Simulation summary

Ag_i migration in β-silicon carbide (path: the lowest for long-range travel, charge +1) was studied in r²SCAN (remark: a rival form or path lies close; not checked against measurements), where its migration volume (positive if pressure raises the barrier) equals 0.9 Å³, its slope of the migration barrier with tensile biaxial strain in the (001) plane (minimum over orientations) equals -30 meV/%, its slope of the migration barrier with tensile biaxial strain in the (001) plane (maximum over orientations) equals -11 meV/%, its slope of the migration barrier with tensile strain under uniaxial stress along [110] (minimum over orientations) equals -147 meV/% and its slope of the migration barrier with tensile strain under uniaxial stress along [110] (maximum over orientations) equals 116 meV/%.
Within rev-vdW-DF2, Ru(C2H5)(CO) adsorbed on Ru(10-11) (remark: this method missed its lab check) is found to have a formation energy (against Ru(s), CH4(g), H2O(g) and H2(g)) of 2.13 eV.
Within rev-vdW-DF2, an adjacent V_Mo–H_ad pair in a free-standing 2H-MoSe2 monolayer (remark: such values missed their lab check) is found to have a transition level above valence band (-1/-2) of 1.71 eV, a transition level below conduction band (-1/-2) of -0.22 eV and a transition level relative to the vacuum level (-1/-2) of -3.82 eV.
The reaction O-H* + MoOF4 → O-MoOF3* + HF on amorphous SiO2 with 4.1 OH per 100 Å² of surface (supercell area of 1.45 nm²) was studied in r2SCAN+rVV10 (remark: one patch of a glass that a learned potential made; the slab has a lower form), where its Bader charge of the reacting Mo atom at the transition state equals 3.04 e and its Bader charge of the reacting F atom at the transition state equals -0.73 e.
Within LAK, an O vacancy in a stack of monoclinic ZrO2(010) between TiN(001) electrodes with 5.5 more O per nm² (4.6 Å from the electrode's outer plane at interface 1, in the monoclinic ZrO2, at a site bonded to 3 Zr, 9.2×10¹³ per cm²) (remark: one site in one model) is found to have a charge state at the electrode's Fermi level of 2 e and a number of Bader electrons that the electrode gains from the defect of 0.91.
Within r²SCAN, an O atom (bonded to 4 Zn; 3.29 Å from the defect) at an O vacancy holding one H (charge +1; as H on metal; the missing O was bonded to 4 Zn; nearest metals Zn at 1.8 Å, Zn at 2.0 Å, Zn at 2.5 Å, Zn at 3.0 Å and Ga at 3.0 Å) in amorphous gallium zinc oxide with an atomic Ga:Zn ratio of 1:2 (remark: such values missed their lab check; a learned potential made the glass) is found to have a quadrupole coupling C_Q of ¹⁷O of -1.87 MHz and a field-gradient asymmetry η of 0.89.
Within rev-vdW-DF2, NbH2Cp adsorbed on Si-terminated NbSi2(10-12) (remark: this method missed its lab check; the surface itself rearranges) is found to have a formation energy (against Nb(s), CH4(g) and H2(g)) of 2.65 eV.
scission of surface-bound CHCHCHCHC into surface-bound CHCHCHC and CH on the Al/Ni termination of NiAl(110) was studied in harmonic transition-state theory on rev-vdW-DF2 (remark: this method missed its lab check on barriers), where its log10 of the forward rate constant in s⁻¹ (200 °C) equals -2.8, its log10 of the forward rate constant in s⁻¹ (300 °C) equals 0.0, its log10 of the forward rate constant in s⁻¹ (400 °C) equals 1.9 and its log10 of the backward rate constant in s⁻¹ (300 °C, per site at unit coverages) equals 3.6.
Within LC-ωPBE-D3(BJ)/SMD//B3LYP-D4, the oxidation of the Ge-Si bond in the SiGe cluster model GeHF2-SiH3 by aqueous peracetic acid (reactants plus 3 explicit H2O, etchant conc. 1 M, multistep oxidative route) (remark: this method missed its lab check; in ωB97M-V/SMD it lies below a neighboring minimum, so is no barrier from that side) is found to have a Gibbs energy of the first transition state relative to the separated reactants (Si-O forms and H transfer, 25 °C) of 71.5 kJ/mol.
N_O in amorphous In-Ga-Zn-O (In:Ga:Zn = 5:1:6) (O site, d(In–O) = 2.14, 2.20, 2.21 Å in the defect-free cell) was studied in HSE06 (relaxed in HSE06) (remark: a learned potential made the glass; not checked against measurements, and a related check on crystals missed; the RPA puts such levels lower in energy; one site in one model), where its transition level below conduction band (+1/-1) equals 0.26 eV.
a free-standing (100) slab of polar orthorhombic (Pca21) HfO2 with 6 cation layers (polar axis along c, each face with 1 extra O in peroxide form per 25 Å² surface cell) was studied in one-shot HSE06 on r2SCAN+rVV10 orbitals and geometries (remark: not checked against measurements; the k-mesh can miss a band edge), where its ionisation energy (mean of both faces) equals 8.33 eV, its electron affinity (mean of both faces) equals 2.34 eV and its calculated band gap (counting any surface states) equals 5.99 eV.
the product complex of the gas-phase protolysis Cu(iPr-amd) + HI → CuI + HiPr-amd (singlet; HiPr-amd: N,N'-diisopropylacetamidine, iPr-amd: N,N'-diisopropylacetamidinate) was studied in PBE0-D3(BJ)//ωB97X-D3(BJ) (remark: not checked against measurements), where its enthalpy at 298 K relative to the separated reactants equals -313.2 kJ/mol.
Within PBE0-D3(BJ)//ωB97X-D3(BJ), the product-side complex on the gas-phase silylation pathway from TiF4 + SiHCl3 to Ti(SiCl3)F3 + HF (singlet state) (remark: not checked against measurements) is found to have an enthalpy at 298 K relative to the separated reactants of 146.2 kJ/mol.
Within ωB97X-D3(BJ), gaseous SnCl2(OiPr)⁻ (singlet, anion of: dichloro(isopropoxo)tin) is found to have a zero-point energy of 2.718 eV.
Within rev-vdW-DF2, Y(C5H5)3 in the solid state (molecules joined by long bonds, space group P21/c, 8 formula units per primitive cell, hypothetical packing copied from the Ho analogue) is found to have a density of 1.670 g/cm³ and a lattice constant along the unique axis of 14.078 Å.
the gas-phase dissociative ionization e⁻ + SbPhCl2 → SbPhCl + Cl⁺ + 2 e⁻ was studied in ωB97M-V//ωB97X-D3(BJ) (remark: not checked against measurements), where its thermochemical threshold energy at 0 K equals 16.36 eV.